First-principles data

r²SCAN+SOC run on Ag₂ZnSiO₄ (Pc), +3% biaxial strain in the (001) plane finished: calculated band gap = 0.97 eV
PET-OMat-S+D3(BJ) (machine-learned potential) run on Li₃ClI₂ (Imm2), -0.75% biaxial strain in the (001) plane finished: energy relative to the unstrained cell = 0.166 meV/atom, mean in-plane stress, positive in tension = -0.142 GPa
DFT (r2SCAN) run on Ga₂Al₅As₂Sb₅ (R3m), +2.4% uniaxial strain along [0001] finished: energy relative to the unstrained cell = 5.315 meV/atom, uniaxial stress, positive in tension = 2.587 GPa
r²SCAN-L run on Ta2ZrTiN4 (Cmmm), on the lattice of Hf2ZrTiN4 finished: calculated band gap = 0.00 eV